Calculated properties

With PBEsol+DMFT, we obtain for Co4 Cu5 Ni1 (P2/m) (on the lattice of Co4Pt5Ni) a computed energy gap of 0.0 eV. Calculations on ordered LaZn₀.₂₅Cd₀.₅Hg₀.₂₅Si (C2) (at 3 GPa) with BLYP yield a computed energy gap of 0.0 eV. Calculations on Sr2NbIrO6 (Fm-3m) with HSE06 hybrid DFT yield a computed energy gap of 3.2 eV. With GGA-PBEsol, we obtain for scheelite-type lutetium vanadate (I4₁/a) (-2.4% biaxial strain in the (110) plane) a computed energy gap of 2.4 eV. In experiments on unstrained LuVO4 (I41/amd), the band gap is 3.8 eV (single crystal). Calculations on Ti3Co5Al2 (P4/mmm) with AM05 yield a computed energy gap of 0.0 eV. Calculations on ordered Ga₀.₂₅Sc₀.₂₅Al₀.₅N (I4̄m2) with v2-sregTM yield a computed energy gap of 1.7 eV. With GGA-PBEsol, we obtain for Co6 Pt1 Rh1 (P4/mmm) (-4.5% biaxial strain in the (100) plane) a computed energy gap of 0.0 eV. With RS-DDH, we obtain for Mg2 O6 Pb1 Zr1 (R3) (+2% biaxial strain in the (0001) plane) a computed energy gap of 4.1 eV.